Simulation summary

Formula, Space group, Theory, Result, measured
Rh2Sn3S3, "R-3, rhombohedral", Boltzmann equation in r2SCAN, "relative coherence contribution to the lattice thermal conductivity at 300 K (BTE, r2SCAN) 2.00 %; r2SCAN Boltzmann-transport lattice thermal conductivity anisotropy (highest/lowest direction) at 300 K 1.13; minimum over directions of the lattice thermal conductivity κ_l at 300 K from r2SCAN Boltzmann transport 8.40 W m-1 K-1; r2SCAN BTE mode-averaged phonon linewidth normalized by frequency at 300 K 0.70 %; orientation-averaged phonon thermal conductivity at 300 K from r²SCAN Boltzmann transport calculations 8.77 W m-1 K-1", -
Ti8O13, "R-3, rhombohedral", Boltzmann equation in r2SCAN, "relative coherence contribution to the lattice thermal conductivity at 300 K (BTE, r2SCAN) 26.81 %; r2SCAN Boltzmann-transport lattice thermal conductivity anisotropy (highest/lowest direction) at 300 K 1.13; minimum over directions of the lattice thermal conductivity κ_l at 300 K from r2SCAN Boltzmann transport 2.48 W m-1 K-1; r2SCAN BTE mode-averaged phonon linewidth normalized by frequency at 300 K 4.46 %; orientation-averaged phonon thermal conductivity at 300 K from r²SCAN Boltzmann transport calculations 2.59 W m-1 K-1", -
CdAlSbTe, "R3m, rhombohedral", Boltzmann equation in r2SCAN, "relative coherence contribution to the lattice thermal conductivity at 300 K (BTE, r2SCAN) 0.00 %; r2SCAN Boltzmann-transport lattice thermal conductivity anisotropy (highest/lowest direction) at 300 K 1.40; minimum over directions of the lattice thermal conductivity κ_l at 300 K from r2SCAN Boltzmann transport 7.00 W m-1 K-1; mode-averaged phonon linewidth normalized by frequency at 300 K with the r2SCAN meta-GGA 0.9 %; orientation-averaged phonon thermal conductivity at 300 K from r²SCAN Boltzmann transport calculations 8.86 W m-1 K-1", -
GeSiTe3, "P-31m, trigonal", Boltzmann equation in r2SCAN+rVV10, "relative coherence contribution to the lattice thermal conductivity at 300 K (BTE, r2SCAN) 5.00 %; r2SCAN+vdW average phonon linewidth-to-frequency ratio at 300 K 1.9 %", -
B1 magnesium sulphide, -, Boltzmann equation in r2SCAN+rVV10, "relative coherence contribution to the lattice thermal conductivity at 300 K (BTE, r2SCAN) 0.97 %; r2SCAN Boltzmann-transport lattice thermal conductivity anisotropy (highest/lowest direction) at 300 K 1.00; minimum over directions of the lattice thermal conductivity κ_l at 300 K from r2SCAN Boltzmann transport 19.13 W m-1 K-1; r2SCAN BTE mode-averaged phonon linewidth normalized by frequency at 300 K 1.20 %; orientation-averaged phonon thermal conductivity at 300 K from r²SCAN Boltzmann transport calculations 19.13 W m-1 K-1", -
GaAl3N4, "Pm, monoclinic", Boltzmann equation in r2SCAN, "relative coherence contribution to the lattice thermal conductivity at 300 K (BTE, r2SCAN) 0.00 %; r2SCAN Boltzmann-transport lattice thermal conductivity anisotropy (highest/lowest direction) at 300 K 1.42; minimum over directions of the lattice thermal conductivity κ_l at 300 K from r2SCAN Boltzmann transport 123.10 W m-1 K-1; r2SCAN BTE mode-averaged phonon linewidth normalized by frequency at 300 K 0.20 %; avg. lattice thermal conductivity (LTC) at 300 K with the r2SCAN meta-GGA 142.9 W m-1 K-1", -
Y2MgSe4 spinel, -, Boltzmann equation in r2SCAN, "relative coherence contribution to the lattice thermal conductivity at 300 K (BTE, r2SCAN) 3.17 %; r2SCAN Boltzmann-transport lattice thermal conductivity anisotropy (highest/lowest direction) at 300 K 1.00; minimum over directions of the lattice thermal conductivity κ_l at 300 K from r2SCAN Boltzmann transport 5.96 W m-1 K-1; r2SCAN BTE mode-averaged phonon linewidth normalized by frequency at 300 K 1.05 %; avg. lattice thermal conductivity (LTC) at 300 K with the r2SCAN meta-GGA 5.96 W m-1 K-1", -
Sr2Ca2Sb2O, "I4/mmm, tetragonal", Boltzmann equation in r2SCAN+rVV10, "relative coherence contribution to the lattice thermal conductivity at 300 K (BTE, r2SCAN) 2.95 %; r2SCAN Boltzmann-transport lattice thermal conductivity anisotropy (highest/lowest direction) at 300 K 2.81; minimum over directions of the lattice thermal conductivity κ_l at 300 K from r2SCAN Boltzmann transport 2.05 W m-1 K-1; r2SCAN BTE mode-averaged phonon linewidth normalized by frequency at 300 K 2.46 %; orientation-averaged phonon thermal conductivity at 300 K from r²SCAN Boltzmann transport calculations 4.53 W m-1 K-1", -
Bi2Se2S, "R-3m, rhombohedral", Boltzmann equation in r2SCAN+D4, "relative coherence contribution to the lattice thermal conductivity at 300 K (BTE, r2SCAN) 6.91 %; orientation-averaged phonon thermal conductivity at 300 K from r²SCAN Boltzmann transport calculations 2.26 W m-1 K-1; r2SCAN BTE mode-averaged phonon linewidth normalized by frequency at 300 K 3.46 %; minimum over directions of the lattice thermal conductivity κ_l at 300 K from r2SCAN Boltzmann transport 0.88 W m-1 K-1; r2SCAN Boltzmann-transport lattice thermal conductivity anisotropy (highest/lowest direction) at 300 K 3.36", -
chalcopyrite zinc silicon arsenide, -, Boltzmann equation in r2SCAN+rVV10, "relative coherence contribution to the lattice thermal conductivity at 300 K (BTE, r2SCAN) 0.71 %; r2SCAN Boltzmann-transport lattice thermal conductivity anisotropy (highest/lowest direction) at 300 K 1.11; minimum over directions of the lattice thermal conductivity κ_l at 300 K from r2SCAN Boltzmann transport 21.20 W m-1 K-1; r2SCAN BTE mode-averaged phonon linewidth normalized by frequency at 300 K 0.44 %; orientation-averaged phonon thermal conductivity at 300 K from r²SCAN Boltzmann transport calculations 22.80 W m-1 K-1; average lattice thermal conductivity at 300 K for a grain size of 20 nm (r2SCAN+rVV10) 3.85 W m-1 K-1", thermal conductivity 14 W/(m K) (298 K)
TlTiSbO6, P312, Boltzmann equation in r2SCAN, "relative coherence contribution to the lattice thermal conductivity at 300 K (BTE, r2SCAN) 4.04 %; r2SCAN Boltzmann-transport lattice thermal conductivity anisotropy (highest/lowest direction) at 300 K 1.10; minimum over directions of the lattice thermal conductivity κ_l at 300 K from r2SCAN Boltzmann transport 6.10 W m-1 K-1; r2SCAN BTE mode-averaged phonon linewidth normalized by frequency at 300 K 1.83 %; avg. lattice thermal conductivity (LTC) at 300 K with the r2SCAN meta-GGA 6.52 W m-1 K-1", -
calcium metavanadate, "C2/m, monoclinic", Boltzmann equation in r2SCAN, "relative coherence contribution to the lattice thermal conductivity at 300 K (BTE, r2SCAN) 10.81 %; r2SCAN Boltzmann-transport lattice thermal conductivity anisotropy (highest/lowest direction) at 300 K 3.68; minimum over directions of the lattice thermal conductivity κ_l at 300 K from r2SCAN Boltzmann transport 1.87 W m-1 K-1; mode-averaged phonon linewidth normalized by frequency at 300 K with the r2SCAN meta-GGA 3.8 %; avg. lattice thermal conductivity (LTC) at 300 K with the r2SCAN meta-GGA 4.06 W m-1 K-1", -